First-principles data

Formula	System	Method	Remark	Relative energy of the parent bulk polymorph, referenced to bulk monoclinic P21/c [meV per cation]
isolated slab with 12 metal-atom layers built from bulk P42/nmc Hf₀.₅Zr₀.₅O₂ in the (110) orientation	indexing cell: 3.6 × 3.6 × 5.2 Å, cation order: alternating Hf/Zr planes, adsorbates: none	r2SCAN on r2SCAN+rVV10 geometries	not checked against measurements	114.1
a free-standing (001) film of 4 cation layers cut from polar orthorhombic (Pca21) HfO2	polar axis c, with 2 × (O replaced by 2 F) on each face per 26 Å² cell, faces named by its polarization as cut	r2SCAN+rVV10	not checked against measurements	44.8
slab model of the orthorhombic Pbcn ZrO₂ (101) surface (free-standing, 7 cation layers)	Miller indices referred to a 5.0 × 5.6 × 5.2 Å cell, clean surface	r2SCAN+rVV10	not checked against measurements	142.5